Computed values

Zn₂Cd₄SeTe₅ in Pmm2, #25, +2.4% biaxial strain in the (010) plane, other dimensions held; DFT-r2SCAN (remark: doubtful); E_strained − E_unstrained 10.44 meV atom⁻¹
TiTaMoAl9 in Fmm2; PET-OMat-S (machine-learned potential); heat of formation -0.35 eV/atom
ordered In₀.₂₅Ga₀.₇₅BO₃ in R32, #155; DFT-PBE; heat of formation -2.07 eV/atom
TiTaNb₂Co₄ in Amm2, #38; DFT-PBEsol; volume per atom 13.4 Å³/atom
Ta₄NiC₃ in P6₃/mmc, #194; DFT-PBE; heat of formation -0.48 eV/atom
MoReSe₄ in P2₁/m, #11; optB88-vdW; heat of formation -0.41 eV/atom
ZnSiSe₃ in Cm, #8; optB88-vdW; harmonic mean of the directional hole effective masses 0.537 mₑ
MnPtCoNi₅ in Pmmm, #47; DFT (LDA); calculated E_gap 0.00 eV
Sc₂InGaAl₂N₆ in P1, #1; PW91 (remark: doubtful); conduction-band effective mass 0.72 mₑ
Co5Pt3Ni2 in P4/mmm; rSCAN; net magnetic moment μ 1.23 μB per atom
ordered Mg₀.₂₅Cd₀.₂₅Zn₀.₅O in Amm2, #38; DFT-PBE; volume per atom 14.0 Å³/atom
CdS in P63mc, +1.5% biaxial strain in the (10-10) plane, other dimensions held; DFT-PBEsol; conduction-band effective mass 0.11 mₑ; vs lab value: unstrained CdS (wurtzite, zincblende): electron mass 0.21 m_e (300 K)
ordered InP₀.₄Sb₀.₆ in Imm2, #44, +2% uniaxial strain along [010], other dimensions held; DFT-r2SCAN; mean NN distance 2.666 angstrom; minimum distance from P to its nearest neighbors 2.582 angstrom; longest P bond length in the first coordination shell 2.636 angstrom
HfSnS₄, nanosheet; DFT-PBEsol; VBM depth below vacuum 6.61 eV
Mg₂AsI in R3m, #160, -1.5% biaxial strain in the (0001) plane; DFT-PBEsol; a 4.353 angstrom; c 22.37 angstrom; D_calc 3.397 g/cc; mean NN distance 2.594 angstrom; minimum distance from I to its nearest neighbors 2.927 angstrom; longest I bond length in the first coordination shell 3.321 angstrom
Ag₃In₃SnSb in Pm, #6, +1.2% biaxial strain in the (010) plane; DFT-PBE; E_strained − E_unstrained 0.617 meV atom⁻¹; direction-averaged in-plane stress σ_ip (positive for tension) 0.424 GPa